Simulation summary

Calculations on gas-phase ligand exchange between SiF2(CH3)2 and Al(CH3)3 to form SiF(CH3)3 and Al(CH3)2F with ωB97X-D3(BJ) yield a Si-C distance (new bond in the first product) of 1.86 Å, a Si-C Mayer bond order (new bond in the first product) of 1.13, a Hirshfeld charge on the Si in the first product of 0.45 e, a Al-F distance (new bond in the second product) of 1.67 Å, a Al-F Mayer bond order (new bond in the second product) of 1.06 and a Hirshfeld charge on the Al in the second product of 0.65 e.

Calculations on H replacing O (HO) in orthorhombic ordered Mg0.5Zn0.5O (Pmc21, #26) (an ordered alloy, on the 2a site with 2 Mg + 2 Zn neighbours at a mean 1.98 Å, with the pure elements as reservoirs) with hybrid DFT (HSE06) (remark: not checked against measurements) yield a formation energy with Fermi level in mid gap of 3.32 eV, a most stable charge with Fermi level in mid gap of 1 e and a formation energy with Fermi level at valence band top (charge +1) of 1.39 eV.

With LAK on r²SCAN geometries, we obtain for a Ga atom (bonded to 4 O; 2.98 Å from the defect) at an O vacancy (charge +2; the missing O was bonded to 3 Ga; nearest metals Ga at 1.6 Å, Ga at 2.3 Å, Ga at 3.0 Å, Ga at 3.2 Å and Ga at 3.3 Å) in amorphous In-Ga-Zn oxide (In:Ga:Zn = 1:4:1) (remark: such values missed their lab check; a learned potential made the glass; includes a lasting rearrangement of the glass) a quadrupole coupling C_Q of ⁷¹Ga of 25.1 MHz.

With hybrid DFT (HSE06), we obtain for Co replacing Si (CoSi) in orthorhombic disilicon dinitride oxide (Cmc21, #36) (net spin 5 μB at charge 0 and 4 μB at charge -1) a mass-weighted displacement ΔQ between the charge states (0/-1) of 1.19 amu^½ Å and a largest displacement of an atom between the charge states (0/-1) of 0.14 Å.

With RPBE, we obtain for a supported Ni_3 cluster on bare TaC(100) (lowest form found, unreacted with the surface) (remark: the same calculation in r2SCAN+rVV10 missed its lab check) a binding energy per atom against isolated adatoms (positive if bound) of 0.56 eV, an energy to detach one atom as an isolated adatom of 0.77 eV, an energy per atom relative to the bulk metal of 0.58 eV and a binding energy per atom against free atoms (positive if bound) of 3.55 eV.

With DFT (PBEsol), we obtain for the band of the Co-S stretch of S bonded to C and three Co (mixed with the motion of the slab's own bonds; the lower in wavenumber of 2 such; one mode per cell) at the reacting site after the step EtSH → SEt* + H* (EtSH dissociates at a bond to H) on bare cobalt (0001) substrate (0.8 nm² cell) (remark: not checked against measurements; the product may have lower forms) an infrared intensity (per cell, field normal to the surface) of 0.0 km/mol.

Calculations on the reaction Si-O + HCl → Si-Cl + H-O of one molecule with one Si-O bond in amorphous SiOₓ with x = 1.5 (modelled as Si44O66) (at the bond with the lowest transition state found) with r²SCAN+rVV10 (remark: barely checked against measurements; the glass is a bond-switching model; probably about 0.2 eV too low, to judge by coupled cluster on molecules) yield an activation barrier (from the molecule's lowest state beside the bond) of 0.66 eV.

Calculations on an O atom (neighbours Ga at 1.80 Å (which has 4 O), Ga at 1.86 Å (4 O), Ga at 2.27 Å (4 O); 2.59 Å from the defect) at an O vacancy (charge 0; the missing O was bonded to 2 In and 1 Ga; nearest metals Ga at 1.4 Å, In at 2.0 Å, In at 2.0 Å, Ga at 3.1 Å and Zn at 3.1 Å) in reduced-density amorphous InGaZnO4 (ρ = 4.75 g cm⁻³) (1 eV broadening, energy scale calibrated to ZnO's measured peak) with r²SCAN with a full core hole (remark: such values missed their lab check; a learned potential made the glass) yield an onset of the O K-edge absorption (where the cross-section reaches 0.25 Mb) of 531.54 eV, a centroid of the O K-edge absorption (over 528 to 548 eV) of 538.22 eV, a peak energy of the O K-edge absorption (1st of 2 peaks) of 534.3 eV and a peak energy of the O K-edge absorption (2nd of 2 peaks) of 537.5 eV.